Formula  Space group  Case  Functional  Remark  Result
B4P3Sb  Amm2  +1.5% uniaxial strain along [001], other dimensions held  r2SCAN  -  average nearest-neighbor distance ⟨dNN⟩ 2.001 Å; minimum first-shell coordination distance d_min of Sb 2.160 Å; distance from antimony to the furthest atom in its first coordination sphere 2.200 Å
Ga4P3Bi  R3m  -  r2SCAN  -  formation energy per atom -0.29 eV/atom
NbTiGe  P4/nmm, No. 129  -  SOGGA  -  volume 15.8 Å^3/atom
ZnCo2V  P4/mmm, No. 123  -  PET-OMat-S (machine-learned potential)  -  formation energy per atom -0.15 eV/atom
Al2ZnPtLa  I4mm, No. 107  -  vdW-DF-C09  -  volume 19.5 Å^3/atom
WAlB (tungsten aluminium boride)  Cmcm, No. 63  -  vdW-DF2  -  average DOS within approximately ±0.2 eV of the Fermi level 0.214 states/eV per atom
Ta2ZrHfGe2  I4mm, No. 107  -1% strain applied along the [110] axis  PBEsol  -  calculated energy gap 0.00 eV
NiSnO3 (nickel(II) stannate)  R3c, No. 161  -  r2SCAN  not the ground state  cell length a 5.218 Å; c-axis lattice parameter 13.97 Å; ρ 6.818 g cm⁻³; average nearest-neighbor distance ⟨dNN⟩ 2.034 Å